Simulation summary

According to ωB97M-V/SMD//B3LYP-D4, the cleavage of the Sn–O bond of the tin silicate cluster model SnF₃-OSi(OH)₃ by HF₂⁻ in water (3 further explicit waters, etchant at 1 mol/L, a path on which the metal first binds the new group) (remark: this method missed its lab check; the metal has fewer neighbors than in many solids, so may react far more easily than its film; the metal may hold too few waters; ωB97M-V's barriers on metals are below measured ones; forms with a further bridge, which can be much lower, were left out) has a gas-phase electronic contribution to ΔG‡ at 25 °C of 98.8 kJ mol⁻¹, a continuum solvation correction ΔΔG_solv to the free-energy barrier at 25 °C of -40.2 kJ mol⁻¹, a zero-point vibrational energy (ZPVE) contribution to the Gibbs energy of activation at 25 °C of -3.6 kJ mol⁻¹, a finite-temperature enthalpy correction to the Gibbs free energy barrier (without ZPVE) at 25 °C of 1.1 kJ mol⁻¹ and a contribution of the entropy of activation to ΔG‡ at 25 °C (−TΔS‡) of -3.9 kJ mol⁻¹.
According to HSE, interstitial phosphorus in ordered Sc₀.₁₂₅Al₀.₈₇₅N (space group Cm) (an ordered alloy) (remark: a lower state may be missing; the guest may have taken a host atom's site; this method missed its lab check) has a most positive stable charge of 5 e.
At the PBE0-D3(BJ)/SMD//B3LYP-D4 level, the wet-etch step in which aqueous OH⁻ breaks the Nb-O bond of the Nb₂O₅ cluster model NbO(OH)₂-ONbO(OH)₂ (3 further explicit waters, etchant at 1 mol/L, hydrolysis) (remark: this method missed its lab check; the change with temperature is unreliable; rough, as its top isn't a saddle; the metal has fewer neighbors than in many solids, so may react far more easily than its film; the metal may hold too few waters; ωB97M-V's barriers on metals are below measured ones; forms with a further bridge, which can be much lower, were left out) shows a lg(k/s⁻¹) per bond from Eyring theory at 80 °C and c(etchant) = 1 mol/L of 8.2.
At the DD-PBE0 on HSE06 geometries level, Ge on Si's site next to Se on Si's site in diamond cubic Si (space group Fd-3m) (charge +1, spin 1/2, about C3v symmetry, nucleus: Ge with 3 Si at 2.37 to 2.38 Å and 1 Se at 2.66 Å, part of the defect and with the most spin) (remark: probably depends on the cell's size) shows a net unpaired spin inside the atomic Voronoi polyhedron of 0.126 electrons.